{"formula": "clean Ru(0001) surface", "case": "reaction CoCp(CO)2 → Co(C5H5)(CO)* + CO* (CoCp(CO)2 = dicarbonyl(cyclopentadienyl)cobalt) at a full inhibitor layer of bis(dimethylamino)dimethylsilane (bound by SiMe2(NMe2)2 → SiC6H17N2* + ½ H2; 1.9 per nm²), less one molecule per cell,, 1.57 nm² supercell", "xc": "optB88-vdW//r2SCAN+rVV10", "remark": "not checked against measurements; from a constrained structure, not a true saddle", "transition-state energy relative to the separated reactants [eV]": -2.96, "activation energy from the adsorbed state [eV]": -0.06}
{"formula": "vitreous LaAlO3", "case": "reaction La-O + NH3 → La-NH2 + H-O of one molecule with one La-O bond, for one 2.79 Å bond chosen for a low-energy transition state, attacked La bonded to 6 O, leaving O bonded to 4 La at 87°, 127° and 130° to that bond", "xc": "rev-vdW-DF2 on r2SCAN+rVV10 geometries", "remark": "barely checked against measurements; a learned potential made the glass; other bonds change too; probably about 0.2 eV too low, to judge by coupled cluster on molecules; the search is unsure in glasses with a metal; the attacked bond doesn't fully break", "TS energy (relative to the isolated molecule and bare glass) [eV]": -0.26, "Ea (from the molecule's lowest state next to the bond) [eV]": 0.46}